Calculated properties

With PBE+SOC, we obtain for InI (Pm-3m, cubic) a theoretical VBM–CBM gap of 0.7 eV.
With HSE06@PBE, we obtain for SnGeS3Se (P1, triclinic) (under biaxial strain of +3% in the (001) plane) a theoretical VBM–CBM gap of 2.9 eV.